We ran r2SCAN+rVV10 on the ClF3/AlN(10-10) adsorption system with a bare substrate (coverage 1.08 per nm², reacted: split into Cl (on N) and 3 × F (on Al), 3 Cl-F bonds opened) and found that its non-local van der Waals contribution to the adsorption energy is -0.23 eV. We ran r2SCAN+rVV10 on F2 on an initially clean (010) face of NiSi, orthorhombic Pnma cell, shortest axis b (coverage 0.89 per nm², reacted: split into 2 × F (on Si), 1 F-F bond opened) (remark: the thin slab distorts; the surface is metastable, as it has a lower form) and found that its non-local van der Waals contribution to the adsorption energy is -0.10 eV. When F2/H/Si0.5Ge0.5(100)-(2×1) with 1 ML H, i.e. one H per surface dimer atom (coverage 0.82 per nm², reacted: split into 2 × F (on Si), 1 F-F bond opened) is calculated with r2SCAN+rVV10 (remark: one random arrangement of the alloy), the non-local van der Waals contribution to the adsorption energy is -0.10 eV. We ran r2SCAN+rVV10 on Cl2 on θ-TaN(0001), clean Ta-terminated slab (coverage 1.12 per nm², reacted: split into 2 × Cl (on Ta), 1 Cl-Cl bond opened) (remark: the surface is metastable, as it has a lower form) and found that its non-local van der Waals contribution to the adsorption energy is -0.37 eV. When HCl on OH/H-terminated GaAs(110), one OH per top Ga and one H per top As (coverage 0.74 per nm², reacted: split into Cl (on Ga) and OH2 (with OH from the surface, unbound), 1 Cl-H bond opened) is calculated with r2SCAN+rVV10 (remark: the surface is metastable, as it has a lower form), the non-local van der Waals contribution to the adsorption energy is -0.14 eV. We ran r2SCAN+rVV10 on the InMe3/Cu(100) adsorption system with no coadsorbates (coverage 0.99 per nm², reacted: split into InCH3 (on Cu) and 2 × CH3 (on Cu), 2 In-C bonds opened) and found that its non-local van der Waals contribution to the adsorption energy is -0.59 eV. When HF adsorbed on bare monoclinic ZrO2(001) (coverage 0.93 per nm², reacted: split into F (on Zr) and H (on O), 1 F-H bond opened) is calculated with r2SCAN+rVV10 (remark: the surface is metastable, as it has a lower form), the non-local van der Waals contribution to the adsorption energy is -0.10 eV. When the F2/InP(110) adsorption system with a bare substrate (coverage 0.68 per nm², reacted: split into F (on P) and F (on In), 1 F-F bond opened) is calculated with r2SCAN+rVV10, the non-local van der Waals contribution to the adsorption energy is -0.07 eV. When InMe3 adsorbed on fluorinated anatase TiO2(101), with 5.2 terminal F and 5.2 bridging F per nm² (molecular adsorption, coverage 0.86 nm⁻²) is calculated with r2SCAN+rVV10 (remark: the gap nearly closes, so it's sensitive to the cell and method; at best metastable, as a reacted form is lower in r2SCAN+rVV10), the non-local van der Waals contribution to the adsorption energy is -0.33 eV. We ran r2SCAN+rVV10 on Hf(MeCp)2Me(OMe) adsorbed on bare α-MoO3(010) (molecular adsorption, coverage 0.77 nm⁻²) (remark: electrons probably enter the slab's conduction band, so it's sensitive to the cell and method; at best metastable, as a reacted form is lower in r2SCAN+rVV10) and found that its non-local van der Waals contribution to the adsorption energy is -0.65 eV. When atomic H adsorbed on hydroxylated β-Ga2O3(010), with 5.8 terminal OH and 5.8 bridging OH per nm² (adsorbate loading of 0.73 per nm²) is calculated with r2SCAN+rVV10 (remark: a self-trapped state could be lower; the gap nearly closes, so it's sensitive to the cell and method), the non-local van der Waals contribution to the adsorption energy is -0.07 eV, the ΔZPE of adsorption is 0.32 eV and the harmonic wavenumber of the highest-frequency adsorbate mode is 3523 cm-1. When MoOCl4 on H-terminated diamond(100)-(2×1), one H per dimer atom (molecular adsorption, coverage 0.99 nm⁻²) is calculated with r2SCAN+rVV10 (remark: the gap nearly closes, so it's sensitive to the cell and method), the non-local van der Waals contribution to the adsorption energy is -0.42 eV, the ΔZPE of adsorption is 0.00 eV and the harmonic wavenumber of the highest-frequency adsorbate mode is 1061 cm-1. We ran r2SCAN+rVV10 on the SiH3Cl adsorption complex on clean Rh(111) (coverage 1.01 per nm², reacted: split into SiCl (on Rh) and 3 × H (on Rh), 3 Si-H bonds opened) and found that its non-local van der Waals contribution to the adsorption energy is -0.39 eV. When atomic F adsorbed on fluorinated MgO(111), with 13.1 bridging F per nm² (adsorbate loading of 1.09 per nm²) is calculated with r2SCAN+rVV10 (remark: the gap nearly closes, so it's sensitive to the cell and method; a bond of the surface opens), the non-local van der Waals contribution to the adsorption energy is 0.04 eV, the ΔZPE of adsorption is 0.04 eV and the harmonic wavenumber of the highest-frequency adsorbate mode is 655 cm-1. We ran r2SCAN+rVV10 on trisilylamine adsorbed on bare RuAl(110) (coverage 1.00 per nm², reacted: split into Si3NH4 (on Al and Ru) and 5 × H (on Ru), 5 Si-H bonds opened) and found that its non-local van der Waals contribution to the adsorption energy is -0.72 eV. When SiMe2(NMe2)2 adsorbed on bare monoclinic WO3(001) (molecular adsorption, coverage 0.92 nm⁻²) is calculated with r2SCAN+rVV10 (remark: the gap nearly closes, so it's sensitive to the cell and method), the non-local van der Waals contribution to the adsorption energy is -0.52 eV.